Calculated properties

At the r²SCAN+U+rVV10 level, orthorhombic NaMnVO₄ (Pnma) shows a ΔEf of -2.31 eV atom⁻¹.